the decomposition of surface-bound Al(CH₃)Cl to surface-bound Al(CH₃) and chlorine adatom on Cu(111) was studied in RPBE//rev-vdW-DF2 (remark: the saddle has no imaginary mode on a rigid slab), where its ETS − EIS, with the adsorbed reactant as initial state equals 0.37 eV.

Within r2SCAN + SOC + Boltzmann transport with a constant mean free path, half-Heusler HfRuSb (crystal structure from r2SCAN) (remark: the same calculation in r2SCAN missed its lab check) is found to have a low-field Hall coefficient R0 at T = 295 K of 2.26 ×10⁻¹⁰ m³/C.